DFT results

harmonic transition-state theory on RPBE//rev-vdW-DF2 gives MoO3(ads) → MoO2(ads) + O(ads) on the Mo(321) surface a 200 °C forward rate constant, log10(k/s⁻¹) of 7.9, a 300 °C forward rate constant, log10(k/s⁻¹) of 8.8, a 400 °C forward rate constant, log10(k/s⁻¹) of 9.4, a log10 of the reverse rate constant in s⁻¹ at 300 °C, per site at unit coverages of 2.9 and a log10 of the reactive sticking coefficient at 300 °C of 0.0.

harmonic transition-state theory on optB88-vdW//rev-vdW-DF2 gives CH3N(CH2)CH3(ads) → CH3N(CH)CH3(ads) + H(ads) on the Ru(0001) surface (remark: the same calculation in rev-vdW-DF2 missed its lab check on barriers) a 200 °C forward rate constant, log10(k/s⁻¹) of 10.0, a 300 °C forward rate constant, log10(k/s⁻¹) of 10.6, a 400 °C forward rate constant, log10(k/s⁻¹) of 11.0 and a log10 of the reverse rate constant in s⁻¹ at 300 °C, per site at unit coverages of 7.7.